Simulation summary

formula & symmetry & functional & Debye temperature (elastic) [K] \\
\hline
La₄Cu₃Ge & Pmm2 & MACE-MPA-0 (machine-learned potential) & 139.2 \\